First-principles data

crystal, symmetry, system, theory, remark, result
Ti5Mn4Fe, "P4/mmm, no. 123", -, PET-OMat-S (machine-learned potential), -, bulk modulus 159 GPa
La3Au3AlGa5, "Cm, no. 8", -, DFT (r2SCAN), -, formation energy -0.72 eV per atom
BaRuCoO5, C2/c, "neutral Ba vacancy, 32-atom cell", DFT-PBEsol, "doubtful: the moment doesn't fit the electron count, so bands are partly filled on this k-mesh", density of states within about 0.4 eV of the Fermi level 0.538 states/eV per atom; spin polarisation near the Fermi level -22.52 %; net spin moment of the cell 8.412 μB; largest spin moment on one atom 2.229 μB
Sc2TiSnN, "P4/mmm, no. 123", "vanadium-for-Sc substitution, site fraction 1/12", DFT (r2SCAN), doubtful, substitution energy 0.67 eV
RbAuI4O12, "P1, no. 1", "neutral point defect Va_O (site 3 of 6), 36-atom simulation cell", hybrid DFT (HSE06), -, mean outward shift of the defect site's first shell of neighbours -0.208 Å; largest shift of a host atom 0.386 Å
SrMgAuAg, R3m, -, r²SCAN+SOC, doubtful: it includes the strain energy of another functional's geometry, formation energy -0.49 eV per atom
Ru5Si3, "P6_3/mcm, no. 193", "neutral point defect Si_Ru (14-fold site), 32-atom simulation cell, Ru-rich chemical potentials", DFT (r2SCAN), -, formation energy 1.80 eV
In6Al2P7Sb, "R3m, no. 160", "point defect Pb_In (site 2 of 6), site fraction 1/18", hybrid DFT (HSE06), -, substitution energy 1.92 eV